ωB97M-V//r2SCAN+rVV10 predicts that the reaction Ru(dmbd)(CO)3 → Ru(dmbd)(CO)2* + CO (Ru(dmbd)(CO)3 = tricarbonyl(2,3-dimethylbutadiene)ruthenium) on (0001)-oriented 4H-SiC whose topmost Si atoms each carry one chemisorbed H (surface cell area 0.98 nm²) (remark: not checked against measurements; on the hexagonally stacked one of this polytype's two terraces) has an adsorbed-product state energy with respect to the isolated reactants of 0.71 eV, an E(separated products) − E(separated reactants) of 0.85 eV and a desorption energy E_des of the gas-phase product of 0.13 eV.